Calculated properties

DFT-r2SCAN gives ZrHfC2 in P4/mmm, No. 123 a K_0 of 238 GPa.